Calculated properties

harmonic transition-state theory on optB88-vdW//rev-vdW-DF2 gives the reaction Sc(Me-amd)* → Sc(CH3NC(CH3)NCH2)* + H* on Sc/Si-terminated ScSi(010) (axes c < a < b) (Me-amd: N,N'-dimethylacetamidinate) (remark: the same calculation in rev-vdW-DF2 missed its lab check on barriers; the program warned about an electronic state; the barrier may be too low, as DFT didn't follow the whole path) a log₁₀ of the forward rate constant k$_{f}$ (s⁻¹) at 200 °C of 3.6, a log₁₀ of the forward rate constant k$_{f}$ (s⁻¹) at 300 °C of 5.2 and a log₁₀ of the forward rate constant k$_{f}$ (s⁻¹) at 400 °C of 6.3. rev-vdW-DF2//r2SCAN+rVV10 predicts that the reaction [C2H2N3]* + HfCp(NMe2)3 → NMe2* + [C2H2N3]Hf(C5H5)(NMe2)2 (HfCp(NMe2)3 = (cyclopentadienyl)tris(dimethylamido)hafnium) at a full inhibitor layer of 1,2,4-triazole (bound by triazole + OH* → C2H2N3* + H2O; 3.4 per nm²) on amorphous SiO$_{2}$ with 4.1×10¹⁴ OH/cm² (1.45 nm² of surface per supercell) (remark: not checked against measurements; one patch of a glass that a learned potential made; the by-product is still bonded; the slab has a lower form) has an energy of reaction for forming the intermediate from isolated reactants (by-product not yet released) of -0.89 eV. r2SCAN+rVV10 predicts that the reaction O-Sn(NMe2)3* → O-SnH(NMe2)2* + MeN=CH2 (β-hydride elimination; following O-H* + Sn(NMe2)4 → O-Sn(NMe2)3* + HNMe2; the grafted Sn is bonded to one O and one OH of the surface) on hydroxylated rutile-phase SnO$_{2}$(110) bearing 4.7 terminal and 4.7 bridging OH groups per nm² (slab model with a 1.29 nm² lateral cell) (remark: other bonds change too; sensitive to the slab's thickness) has a zero-point contribution to the forward activation energy, from the start of the path of -0.16 eV and a ZPE contribution to the reaction energy, taken to the separated products of -0.19 eV. LC-ωPBE-D3(BJ)/SMD//B3LYP-D4 predicts that the aqueous cleavage of the Ga-As bond of Ga(OH)2(H2O)-AsH2 (a cluster model of GaAs) by acid hydrolysis with H3O⁺ (4 further explicit waters, etchant at 1 mol/L, hydrolysis) (remark: this method missed its lab check; includes the metal's uptake of water; the metal may hold too few waters) has a complexation free energy at 25 °C (reactant complex minus separated reactants) of -27.4 kJ/mol, a Gibbs energy of the first transition state relative to the separated reactants (3 H transfers, 25 °C) of 34.5 kJ/mol, a relative Gibbs free energy of the intermediate at 25 °C (bond not yet cleaved, nothing new on the metal centre apart from water, separated reactants = 0) of -2.1 kJ/mol and a free energy of the product complex with respect to the isolated reactants at 25 °C of -5.0 kJ/mol. CCSD(T)//PBE0-D3(BJ) predicts that the gas-phase reaction TeMe(nPr) → TeMe + nPr (remark: spin-orbit coupling is treated only roughly) has a BDE at 298 K of 217.7 kJ/mol. scalar-relativistic MP2 gives a pair of neutral Cr and In atoms in vacuum (lowest potential curve found, separated-atom asymptote set to zero) (remark: not checked against measurements) an interaction energy ΔE$_{int}$ at 0.7 Å of 592.0 eV, an interaction energy ΔE$_{int}$ at 0.8 Å of 356.7 eV, an interaction energy ΔE$_{int}$ at 0.9 Å of 226.8 eV, an interaction energy ΔE$_{int}$ at 1 Å of 149.5 eV, an interaction energy ΔE$_{int}$ at 1.1 Å of 100.5 eV and an interaction energy ΔE$_{int}$ at 1.4 Å of 30.84 eV. r2SCAN gives F occupying the oxygen site in amorphous 3:1:1 In-Ga-Zn oxide (E$_{F}$ = E$_{C}$, with ½F$_{2}$ and ½O$_{2}$ as reference states) (remark: a learned potential made the glass; not checked against measurements; some sites trap no further electrons) a formation energy standard deviation among defect sites, charge +1 of 0.34 eV. r2SCAN+rVV10 predicts that the 180° domain wall on the (10-10) plane in wurtzite CuBr (m-plane IDB*, -3% basal-plane biaxial strain) (remark: not checked against measurements; a lower form on the path isn't counted) has a domain wall energy of -70.3 mJ/m². r2SCAN ΔSCF on r2SCAN+rVV10 geometries gives a surface Al atom (bonded to 6 Ni and 3 Al, and to N of the adsorbate; 0.1 Å above the adsorbate-free surface's top heavy atom) beside intact adsorbed benzotriazole on clean NiAl(110) (adsorbate coverage of 1.08 per nm²) (remark: its lab check passed, but had no case like this; its calibration, in a metal, may not carry over) an Al 2p3/2 core-electron binding energy (CEBE) from E$_{F}$ on a scale anchored to one measured line of 72.82 eV. rev-vdW-DF2 predicts that the reaction cyclo[C(CH2CH3)(Si)CHCHCHCH]* → (EtCp)* + Si* on Ni-terminated δ-Ni2Si(100) (axes b < a < c) has a carbon-silicon distance in the activated complex (bond being broken) of 2.94 Å, a ν$_{imag}$ of the transition state (magnitude, slab frozen) of 92 cm⁻¹, a transition-state net Bader charge of the adsorbate of -0.01 e and a zero-point energy contribution to the forward activation barrier of -0.04 eV. r2SCAN predicts that oxygen vacancy in amorphous Ga–Zn–O (Ga:Zn = 1:2) (E$_{F}$ at CBM, ½O$_{2}$ as reference state, 156-atom structure no. 6) (remark: a learned potential made the glass; not checked against measurements; corrected for the glass's own relaxation) has a defect formation energy at the lowest-energy site, q = 0 of 2.96 eV. r2SCAN-D4/SMD//B3LYP-D4 predicts that aqueous-phase rupture of the Si–O linkage in Si(OSiH$_{3}$)$_{2}$(OH)-OSiH$_{3}$, a cluster mimicking SiO$_{2}$, by HF$_{2}$⁻ in the presence of NH$_{4}$⁺ (3 additional explicit water molecules, 1 M preassociated etchant, associative pathway) (remark: this method missed its lab check) has a free energy of the product complex with respect to the isolated reactants at 25 °C of 17.2 kJ/mol. optB88-vdW on rev-vdW-DF2 geometries gives an ordered monolayer of the alkyne C6H10 (R-C≡CH → RCC* + ½ H2, R = butyl) on bare (0001)-oriented cobalt surface (4.76 molecules per square nanometre, with 1 in the computational cell) (remark: not checked against measurements; uncertain by about 0.2 μB) an adsorption-induced change in the spin magnetic moment of the ferromagnetic slab of -1.5 μB per molecule. r2SCAN predicts that an In atom (bonded to 6 O at 2.07 to 2.30 Å) in amorphous InGaZnO4 (cooled at 3 K/ps) (defect-free, quenched sample 7) (remark: such values missed their lab check, which had only other elements; a learned potential made the glass) has a nuclear quadrupole interaction constant C_Q(¹¹⁵In) of -152 MHz and an asymmetry η$_{Q}$ of the quadrupole coupling tensor of 0.46. optB88-vdW//rev-vdW-DF2 predicts that SiHN(CH$_{3}$)$_{2}$(ads) → SiN(CH$_{3}$)$_{2}$(ads) + H(ads) on TiSi(210) (Si termination, b < c < a setting) (remark: not checked against measurements) has an energy of reaction with all species adsorbed separately of 0.18 eV. PBE0-D3(BJ) predicts that gaseous Ir(MeCp)(cod) (cod: 1,5-cyclooctadiene) has a d$_{min}$(Ir-C), central atom to ligand of 2.093 Å, a d$_{max}$(Ir-C), center to ligand of 2.278 Å, an intrinsic atomic orbital charge on the central Ir of 0.82 e and a net atomic charge of the central iridium atom by Bader partitioning of 0.56 e.